We ran PBEsol on the (100) surface of TiNiGeSi (Pmn21) (5.8 Å film) and found that its DOS near EF (about ±0.2 eV) is 0.765 states/eV per atom. When the (11-20) surface of InGaAsSb (P3m1) (4.3 Å film) is calculated with PET-OMAD-S+D3(BJ) (machine-learned potential), the surface formation energy is 0.67 J m⁻². We ran rVV10 on a free-standing 2D crystal of graphite (carbon) (P6₃/mmc, hexagonal) (2 layers) and found that its energy of cleavage is 0.47 J m⁻². When TiNbCo₄ (F-43m, cubic) is calculated with PBEsol, the DOS near EF (about ±0.4 eV) is 1.408 states/eV per atom. When the (010) surface plane of lanthanum yttrium oxide (LaYO₃) (P2₁/m, monoclinic) (3.8 Å film) is calculated with SevenNet-0 (machine-learned potential), the surface formation energy is 0.87 J m⁻². When nickel on the copper site in RuCuAl₄ (I422, tetragonal) (1 in 4) is calculated with PBEsol, the DOS near EF (about ±0.4 eV) is 0.495 states/eV per atom. We ran HSE03 on Cs2PbSnI4Br2 (Pmmm) (remark: doubtful: it includes the strain energy of another functional's geometry) and found that its enthalpy of mixing ΔH_mix from the P4/mmm end members Cs₂PbSnBr₆ and Cs₂PbSnI₆ is 16.72 meV per atom. When a free-standing 2D crystal of aluminum nitride (AlN) is calculated with LDA, the conduction band minimum below the vacuum level is 2.64 eV. When the (100) surface plane of ε-Ag₃Sn (4.9 Å film) is calculated with PET-MAD-S 1.6 (machine-learned potential), the surface formation energy is 0.68 J m⁻². When the (110) surface plane of Re₂AlB₂ (Cmmm, orthorhombic) (8.8 Å film) is calculated with r²SCAN, the surface formation energy is 3.01 J m⁻². When phosphorus on the selenium site (6-fold site) in SnGe₂Se₂Te (P3m1, trigonal) (25% P) is calculated with AM05, the theoretical E_gap (HOMO-LUMO) is 0.000 eV. We ran PBEsol on neutral titanium on the silver site (next to 2 Ag, 3 Ge, 1 Si and 6 Ti) in Ag₂Ti₂SiGe (Pmn2₁, orthorhombic) (24-atom cell, from the pure elements) and found that its formation energy is -1.12 eV. We ran r²SCAN on In₄AlGaP₂As₄ (P1, triclinic) and found that its electron effective mass is 0.06 m_0. When the (11-20) surface plane of SrCu₂Ga (R-3m, rhombohedral) (8.5 Å film) is calculated with PBEsol, the DOS near EF (about ±0.2 eV) is 0.679 states/eV per atom. We ran r²SCAN on Sc₃AlIn₂N₆ (Pmm2, orthorhombic) and found that its atomic volume is 11.4 Å³ per atom. We ran PW91 on the (001) surface plane of W₃Mo₂ (C2/m, monoclinic) (14.9 Å film) and found that its electron work function is 3.88 eV. When the (11-20) surface plane of CdZnS₂ (R3m, rhombohedral) (8.0 Å film) is calculated with PBEsol (remark: doubtful: it includes the strain energy of another functional's geometry), the surface formation energy is 0.40 J m⁻². When a neutral O vacancy (site 2 of 4) in VNb2TaO8 (Cmm2) (24-atom cell) is calculated with WC, the DOS near EF (about ±0.4 eV) is 0.529 states/eV per atom, the spin polarization ratio near the Fermi energy is 18.36 %, the net μ_spin per cell is 5.077 μB and the maximum site-projected spin moment is 2.248 μB. When NiRu (P4/mmm, tetragonal) is calculated with AM05, the DOS near EF (about ±0.2 eV) is 1.448 states/eV per atom. When gallium on the silicon site (next to 4 Ge) in Ge₂Si₃ (C2/m, monoclinic) (1 in 18) is calculated with MS2 (remark: doubtful: it includes the strain energy of another functional's geometry), the energy of substitution is 0.47 eV. We ran MS2 on PbSiCSn (Cm, monoclinic) (remark: doubtful) and found that its DOS near EF (about ±0.4 eV) is 0.297 states/eV per atom. We ran r²SCAN on phosphorus on the carbon site (site 4 of 6) in NbSi₅C₆ (P3m1, trigonal) (1 in 24) and found that its energy of substitution is 1.75 eV. We ran r²SCAN+D3(BJ) on GaAlNP (Pm, monoclinic) and found that its DOS near EF (about ±0.4 eV) is 0.048 states/eV per atom. We ran PBEsol on the (11-20) surface plane of In₂GaAl₂As₅ (R3m, rhombohedral) (8.3 Å film) and found that its conduction band minimum below the vacuum level is 4.08 eV.